r2SCAN with semicore states gives a Zn atom (bonded to 4 O at 1.90 to 2.09 Å) (the higher in coupling of 2 such) in amorphous oxide of Ga and Zn in the atomic ratio 1:5 (quenched structure 5, no defects) (remark: such values missed their lab check; a learned potential made the glass) a ⁶⁷Zn NQCC (C_Q) of -18.7 MHz. r2SCAN meta-GGA predicts that a Zn atom (bonded to 4 O; 2.47 Å from the defect) at interstitial H (charge +1; as a hydroxyl; nearest metals Zn at 2.3 Å, Zn at 2.4 Å, Zn at 2.5 Å, Zn at 2.6 Å and Zn at 3.1 Å) in amorphous oxide of In and Zn in the atomic ratio 1:5 (remark: such values missed their lab check; a learned potential made the glass; the sign means little, as η is near 1) has a ⁶⁷Zn NQCC (C_Q) of -12.3 MHz and a η$_{Q}$ of 0.91. LAK on r2SCAN geometries predicts that a Zn atom (bonded to 4 O at 1.89 to 2.06 Å) in amorphous oxide of In and Zn in the atomic ratio 2:1 (quenched structure 4, no defects) (remark: such values missed their lab check; a learned potential made the glass) has a ⁶⁷Zn NQCC (C_Q) of 25.0 MHz. r2SCAN meta-GGA predicts that a Zn atom (bonded to 4 O; 2.34 Å from the defect) at interstitial H (charge +1; as a hydroxyl; nearest metals Ga at 2.2 Å, Zn at 2.3 Å, Zn at 2.3 Å, Zn at 2.7 Å and Zn at 2.8 Å) in amorphous phase of In-Ga-Zn-O with 1:3:6 cation stoichiometry (remark: such values missed their lab check; a learned potential made the glass; includes a lasting rearrangement of the glass) has a ⁶⁷Zn NQCC (C_Q) of -15.5 MHz and a η$_{Q}$ of 0.53. LAK on r2SCAN geometries predicts that a Zn atom (bonded to 4 O; 3.86 Å from the defect) at an O vacancy (charge +2; the missing O was bonded to 1 In and 3 Zn; nearest metals Zn at 2.5 Å, In at 2.8 Å, Zn at 2.9 Å, Zn at 3.0 Å and Zn at 3.1 Å) in amorphous oxide of In and Zn in the atomic ratio 1:2 (remark: such values missed their lab check; a learned potential made the glass) has a ⁶⁷Zn NQCC (C_Q) of 21.5 MHz. HSE06 on r2SCAN geometries predicts that a Zn atom (bonded to 5 O; to 4 O without the defect; 2.99 Å from the defect) at an O vacancy (charge +2; the missing O was bonded to 3 In and 1 Zn; nearest metals Zn at 1.8 Å, In at 2.5 Å, In at 2.7 Å, In at 2.7 Å and Zn at 3.0 Å) in amorphous oxide of In and Zn in the atomic ratio 1:1 (remark: such values missed their lab check; a learned potential made the glass; includes a lasting rearrangement of the glass) has a ⁶⁷Zn NQCC (C_Q) of 18.4 MHz. LAK on r2SCAN geometries predicts that a Zn atom (bonded to 4 O at 1.86 to 2.15 Å) in amorphous oxide of Ga and Zn in the atomic ratio 1:2 (quenched structure 5, no defects) (remark: such values missed their lab check; a learned potential made the glass) has a ⁶⁷Zn NQCC (C_Q) of -36.0 MHz. LAK on r2SCAN geometries predicts that a Zn atom (with a share of the trapped electrons; neighbours O at 1.90 and 2.01 Å; nearest metal Zn at 2.38 Å; 1.88 Å from the defect) at an O vacancy (charge 0; the missing O was bonded to 4 Zn; nearest metals Zn at 1.8 Å, Zn at 1.8 Å, Zn at 1.9 Å, Zn at 3.0 Å and Ga at 3.3 Å) in amorphous oxide of Ga and Zn in the atomic ratio 1:1 (remark: such values missed their lab check; a learned potential made the glass) has a ⁶⁷Zn NQCC (C_Q) of 41.8 MHz and a η$_{Q}$ of 0.66. r2SCAN meta-GGA predicts that a Zn atom (bonded to 5 O; to 4 O without the defect; 3.91 Å from the defect) at an O vacancy (charge +2; the missing O was bonded to 2 Ga and 2 Zn; nearest metals Ga at 2.1 Å, Zn at 2.2 Å, Zn at 2.5 Å, Ga at 2.6 Å and Ga at 3.4 Å) in amorphous phase of In-Ga-Zn-O with 1:2:1 cation stoichiometry (remark: such values missed their lab check; a learned potential made the glass) has a ⁶⁷Zn NQCC (C_Q) of -23.9 MHz and a η$_{Q}$ of 0.75. LAK on r2SCAN geometries predicts that a Zn atom (bonded to 4 O at 1.94 to 2.10 Å) in amorphous phase of In-Ga-Zn-O with 2:3:1 cation stoichiometry (quenched structure 4, no defects) (remark: such values missed their lab check; a learned potential made the glass) has a ⁶⁷Zn NQCC (C_Q) of 21.7 MHz. r2SCAN meta-GGA predicts that a Zn atom (bonded to 5 O; to 4 O without the defect; 2.53 Å from the defect) at interstitial H (charge -1; as H on metal; nearest metals Zn at 1.9 Å, In at 1.9 Å, Zn at 2.2 Å, Zn at 2.5 Å and Zn at 3.2 Å) in amorphous phase of In-Ga-Zn-O with 1:1:4 cation stoichiometry (remark: such values missed their lab check; a learned potential made the glass; usually not the lowest form at this charge; includes a lasting rearrangement of the glass) has a ⁶⁷Zn NQCC (C_Q) of -29.1 MHz and a η$_{Q}$ of 0.66. r2SCAN meta-GGA gives a Zn atom (bonded to 4 O; 3.93 Å from the defect) at an O vacancy with one H 2.4 Å away (charge -1; as H on metal; the missing O was bonded to 2 Ga and 1 Zn; the metals nearest to the vacant site are Ga at 1.5 Å, Zn at 1.7 Å, Ga at 2.1 Å, Ga at 2.6 Å and Ga at 2.9 Å) in amorphous oxide of Ga and Zn in the atomic ratio 5:1 (remark: such values missed their lab check; a learned potential made the glass; metals trap two of the electrons) a ⁶⁷Zn NQCC (C_Q) of -24.7 MHz and a η$_{Q}$ of 0.84. HSE06 on r2SCAN geometries gives a Zn atom (bonded to 4 O; 2.49 Å from the defect) at an O vacancy holding two H (charge +2; as one H on metal and a hydroxyl; the missing O was bonded to 2 In and 2 Zn; nearest metals In at 2.1 Å, In at 2.1 Å, Zn at 2.2 Å, Zn at 2.5 Å and Ga at 3.4 Å) in amorphous phase of InGaZnO$_{4}$ (3 K/ps quench) (remark: such values missed their lab check; a learned potential made the glass) a ⁶⁷Zn NQCC (C_Q) of 48.6 MHz. r2SCAN with semicore states gives a Zn atom (bonded to 5 O at 1.92 to 2.40 Å) in amorphous phase of In-Ga-Zn-O with 2:1:3 cation stoichiometry (quenched structure 6, no defects) (remark: such values missed their lab check; a learned potential made the glass; the sign means little, as η is near 1) a ⁶⁷Zn NQCC (C_Q) of -22.5 MHz. r2SCAN meta-GGA gives a Zn atom (bonded to 4 O; 3.52 Å from the defect) at an O vacancy (charge 0; the missing O was bonded to 3 In and 1 Zn; nearest metals Zn at 1.7 Å, In at 2.0 Å, In at 2.2 Å, In at 2.8 Å and Zn at 3.0 Å) in amorphous In-Ga-Zn oxide (In:Ga:Zn = 5:1:3) (remark: such values missed their lab check; a learned potential made the glass; it may ionize in a larger cell) a ⁶⁷Zn NQCC (C_Q) of 26.9 MHz and a η$_{Q}$ of 0.69. LAK on r2SCAN geometries predicts that a Zn atom (bonded to 4 O; 2.61 Å from the defect) at interstitial H (charge +1; as a hydroxyl; nearest metals In at 2.5 Å, Ga at 2.6 Å, Zn at 2.6 Å, In at 2.6 Å and In at 2.7 Å) in amorphous phase of In-Ga-Zn-O with 3:1:1 cation stoichiometry (remark: such values missed their lab check; a learned potential made the glass) has a ⁶⁷Zn NQCC (C_Q) of 25.7 MHz.